compound; symmetry; system; functional; result
ScCrTaO6; P42nm; -; r2SCAN+U; "hull distance 84 meV/atom; density 6.26 g/cm³; formation energy with SOC -2.993 eV/atom"
eta-W3Fe3C; -; -; DFT-r2SCAN; "NN W–C separation 2.12 Å; shortest Fe–Fe distance 2.41 Å"
Ba3Mg2Au4In2; P-3m1; -; DFT-r2SCAN; theoretical E_gap with SO coupling 0.00 eV
nickel diiodate; P21; -; DFT-r2SCAN; magnetic moment per atom 0.00 μB/atom
MnFePd4; Cmmm; -; DFT-r2SCAN; "C44 88.2 GPa; C55 77.2 GPa; C66 80.9 GPa"
SrMgPt; Pnma; -; DFT-r2SCAN; "⟨V_Bader⟩(Sr) 19.6 Å³; ⟨V_Bader⟩(Mg) 8.5 Å³; ⟨V_Bader⟩(Pt) 43.9 Å³"
BaNiPdSn2; I-4m2; -; DFT-r2SCAN; "EFG tensor eigenvalue Vzz for Ba -5.73 ×10²¹ V/m²; Ba-site field-gradient asymmetry parameter 0.00; magnitude of the Ba quadrupole coupling constant 32.7 MHz; max. NQR freq. (Ba) 16.3 MHz; EFG tensor eigenvalue Vzz for Pd 3.37 ×10²¹ V/m²; Pd-site field-gradient asymmetry parameter 0.00"
BaCaCdP2; Cmc21; -; r2SCAN+rVV10; energy separation between the two highest valence bands 0.00 eV
LaPtAuSi2; P4/nmm; -; DFT-r2SCAN; "number of 5d electrons per gold atom in filled states 9.5; centroid of the occupied Au 5d PDOS (EF = 0) -5.29 eV; number of 3p electrons per silicon atom in filled states 2.9; centroid of the occupied Si 3p PDOS (EF = 0) -3.68 eV"
Cs3Pm2AcTe6; C2/m; -; r2SCAN+rVV10 shifted to the HSE06 gap; "n(589 nm, E ⊥ ab) 2.56; refractive index along the b axis at 589 nm 2.75; refractive index at 589 nm for light polarized along a 2.76"
MgPtF6; R-3; -; DFT-r2SCAN; "C11 65.3 GPa; C12 0.9 GPa; C13 34.3 GPa; C33 91.1 GPa; C44 51.0 GPa; C14 -22.9 GPa"
SrAs2S4; Cc; -; r2SCAN+rVV10; "number of 4s electrons per arsenic atom in filled states 1.8; occupied As 4s band center relative to the valence band maximum -10.31 eV; number of 4p electrons per arsenic atom in filled states 2.7; number of 3p electrons per sulfur atom in filled states 4.7; occupied S 3p band center relative to the valence band maximum -2.53 eV"
Sr2Pd2Ag; Immm; -; DFT-r2SCAN; "interband ε2 at 3 eV 7.0; interband ε2 at 5 eV 4.5"
RbAs2F7; P1; -; DFT-r2SCAN; theoretical minimum direct energy gap 5.47 eV
bismuth tellurium iodide; P3m1; -; r2SCAN+rVV10; energy separation between the two highest valence bands 0.65 eV
Mg5PtIn; P4/mmm; -; DFT-r2SCAN; "unscreened Drude plasma frequency ħω_p 6.06 eV; minimum unscreened ħω_p over polarizations 5.65 eV; energy of the lowest-lying plasmon 11.81 eV; plasmonic figure of merit −ε′/ε″ at 633 nm 0.50; solar absorptivity of the opaque material 27 %; visible light transmission (VLT) through a 10 nm film 22 %"
hexagonal antiperovskite Ba3BiN; -; -; r2SCAN+rVV10; "number of 2p electrons per nitrogen atom in filled states 4.7; occupied N 2p band center relative to the valence band maximum -1.29 eV"
ordered Rb0.5K0.5O3; C2/m; -; DFT-r2SCAN; "shortest O–O distance 1.27 Å; NN K–O separation 2.74 Å; NN Rb–O separation 2.82 Å"
VCrAl; I4mm; -; r2SCAN shifted to the HSE06 gap; "n(E ⊥ c) at 589 nm 4.96; refractive index along the c axis at 589 nm 5.64"
ordered RbBr0.5Cl0.5; R-3m; -; r2SCAN+rVV10; "hull distance 7 meV/atom; cohesive energy (E_coh) 3.24 eV/atom; density 3.17 g/cm³"
YFeGe; I4/mmm; -; DFT-r2SCAN; "unscreened Drude plasma frequency ħω_p 2.90 eV; minimum unscreened ħω_p over polarizations 2.49 eV; energy of the lowest-lying plasmon 15.94 eV; solar absorptivity of the opaque material 51 %; visible light transmission (VLT) through a 10 nm film 33 %; width of the photon-energy range with hyperbolic dispersion 0.00 eV"
Tb(SeO3)F; P21/m; -; r2SCAN shifted to the HSE06 gap; "index of refraction at 589 nm approximately perpendicular to the bc-plane 1.61; refractive index along the b axis at 589 nm 1.74; refractive index at 589 nm at 8° to the c axis 1.80"
Ti2BiS; R-3m; -; DFT-r2SCAN; Fermi-level density of states g(EF) in the presence of SOC 0.81 per eV per atom
Sc2Pt4GaSn; Amm2; recoil-free γ-ray resonance absorption by tin-119; DFT-r2SCAN; "isomer shift at Sn nuclei (CaSnO3 or SnO2 standard) 1.60 mm/s; Sn quadrupole splitting -1.20 mm/s; EFG tensor eigenvalue Vzz for Sn 14.4 ×10²¹ V/m²; Sn-site field-gradient asymmetry parameter 0.22"
Sc4PdPt2Ag; R-3m; -; DFT-r2SCAN; product of resistivity and electron mean free path along the least favourable axis 12.3 ×10⁻¹⁶ Ω m²
CaAs2O6; P-31m; -; DFT-r2SCAN; bulk modulus K 133 GPa
CaY4Te5; I4/m; -; r2SCAN+rVV10; "volume-specific absorption cross-section σ_abs/V of a small sphere in H₂O (400–700 nm) 18 μm²/μm³; volume-specific absorption cross-section σ_abs/V of a small sphere in H₂O (700–1350 nm) 26 μm²/μm³"
MgTi5; P-6m2; -; DFT-r2SCAN; enthalpy of formation 0.07 eV/atom
BaPr2CoS5; I4/mcm; -; DFT-r2SCAN; "NN Co–S separation 2.25 Å; NN Pr–S separation 2.83 Å; NN Ba–S separation 3.40 Å"
Nb2FeRuAs2; Pm; -; r2SCAN shifted to the HSE06 gap; "theoretical absorption edge offset above Eg 0.99 eV; direct absorption onset at α = 10 μm⁻¹ 2.30 eV; optical absorption coefficient for vertical transitions at a wavelength of 589 nm 1.5 per μm; ideal solar cell efficiency for a 0.5 μm thick absorber with direct absorption only 12.7 %"
Na3Mn2PuSe6; C2/m; -; DFT-r2SCAN; "average Bader charge of Na 0.85 e; average Bader charge of Mn 1.22 e; average Bader charge of Pu 1.81 e; average Bader charge of Se -1.13 e"
VO2; Pnma; -; r2SCAN+U; "C11 10.8 GPa; C12 -18.9 GPa; C13 -5.9 GPa; C22 127 GPa; C23 47.9 GPa; C33 45.1 GPa"